When Cu (fcc, Fm-3m) is measured, the mean surface energy is 1.75 J/m². EAM (force field) gives the (311) surface of Cu (space group Fm-3m) (8.5 Å film) a surface energy σ of 1.47 J m⁻².
LDA predicts that RuNiGe$_2$(100) surface (space group P2$_1$) (14.1 Å thin film) (remark: doubtful: it includes the strain energy of another functional's geometry) has a surface energy σ of 1.83 J m⁻².
PBE gives HfTi$_2$N$_3$(10-10) surface (space group P-3m1) (10.7 Å thin film) a surface energy σ of 2.46 J m⁻².
WC predicts that Cu$_2$TlS$_2$(101) surface (space group I4/mmm) (7.1 Å thin film) (remark: doubtful: it includes the strain energy of another functional's geometry) has a surface energy σ of 0.44 J m⁻².